{"compound": "orthorhombic Be2 Zn1 Zr2", "space_group": "Cmmm", "method": "DFT (r2SCAN)", "volume [Å³/atom]": 15}
{"compound": "monoclinic Cl2 Hg1 I1 Tl1", "space_group": "P21/m", "method": "r2SCAN+rVV10", "mean Bader basin volume (Tl) [Å³]": 31.0, "mean Bader basin volume (Hg) [Å³]": 21.8, "mean Bader basin volume (I) [Å³]": 45.1, "mean Bader basin volume (Cl) [Å³]": 27.7}
{"compound": "tetragonal Cu1 F6 In1 Mg1", "space_group": "P42nm", "method": "DFT (r2SCAN)", "mean Bader basin volume (Cu) [Å³]": 12.4, "mean Bader basin volume (Mg) [Å³]": 4.6, "mean Bader basin volume (In) [Å³]": 11.4, "mean Bader basin volume (F) [Å³]": 14.3}
{"compound": "Ca2Pd3Au4", "space_group": "Fmmm", "method": "DFT (r2SCAN)", "mean interband ε2 from 800 to 2500 nm": 36}
{"compound": "tetragonal Al4 Cu3 Ga1 Y2", "space_group": "P-4m2", "method": "DFT (r2SCAN)", "reflectance (450 nm) [%]": 50, "reflectance (550 nm) [%]": 50, "reflectance (633 nm) [%]": 45, "reflectance (650 nm) [%]": 46}
{"compound": "BaFeRuAs2", "space_group": "I-4m2", "method": "DFT (r2SCAN)", "states at the Fermi level per eV per atom of its element (Ba 5d)": 0.099, "states at the Fermi level per eV per atom of its element (Fe 3d)": 0.29, "states at the Fermi level per eV per atom of its element (Ru 4d)": 0.44, "states at the Fermi level per eV per atom of its element (As 4s)": 0.007, "states at the Fermi level per eV per atom of its element (As 4p)": 0.085}
{"compound": "RuSiON5H12F7", "space_group": "Pc", "method": "r2SCAN+rVV10", "electron mass (at 8° from a) [m_e]": 16}
{"compound": "monoclinic Cl2 Cr1 O2", "space_group": "P21", "method": "r2SCAN+rVV10", "electron effective mass [m_e]": 8.50}
{"compound": "AsTe3", "space_group": "Cmmm", "method": "r2SCAN+rVV10", "unscreened plasma energy of free electrons [eV]": 10.15, "least unscreened plasma energy over polarisations [eV]": 9.62, "lowest plasmon [eV]": 5.67, "plasmonic quality −ε1/ε2 at 633 nm": 6.5, "sunlight absorbed by an opaque piece [%]": 5, "daylight through a 10 nm film [%]": 23}
{"compound": "rhombohedral Cd1 Cl6 In2 Mn1", "space_group": "R-3", "method": "r2SCAN + spin-orbit coupling", "magnetic anisotropy constant [MJ/m³]": 0.0026, "magnetic anisotropy energy [meV per magnetic atom]": 0.0042}
{"compound": "Y3Ga3Cr2O12", "space_group": "Ia-3d", "method": "hybrid DFT (HSE06)", "calculated band gap [eV]": 4.8}
{"compound": "rhombohedral O18 Sc2 Se6 Sr3", "space_group": "R-3c", "method": "DFT (r2SCAN)", "hole mass (in the ab plane) [m_e]": 23, "hole mass (along c) [m_e]": 27}
{"compound": "trigonal Br6 Ca1 K1 Sm1", "space_group": "P-31c", "method": "r2SCAN+rVV10 shifted to the HSE06 gap", "refractive index at long wavelengths": 1.75, "electronic permittivity": 3.05, "refractive index at 589 nm": 1.78, "birefringence at long wavelengths": 0.013, "birefringence at 589 nm": 0.013, "Abbe number": 31}
{"compound": "Zr5Pb3Ge", "space_group": "P63/mcm", "method": "DFT (r2SCAN)", "electrons per atom (filled shells, Ge 4s)": 1.3, "band centre from the Fermi level (filled shells, Ge 4s) [eV]": -9.00, "electrons per atom (filled shells, Ge 4p)": 2.9, "band centre from the Fermi level (filled shells, Ge 4p) [eV]": -3.02}
{"compound": "InAl3(BO3)4", "space_group": "R32", "method": "DFT (r2SCAN)", "gap slope with pressure [meV/GPa]": 42.8, "calculated gap slope with log volume [eV]": -8.54, "calculated least direct gap slope with log volume [eV]": -8.02, "hydrostatic bulk modulus [GPa]": 200}
{"compound": "TiFe6Ga", "space_group": "Cmmm", "method": "DFT (r2SCAN)", "magnetic moment [μB/atom]": 1.7}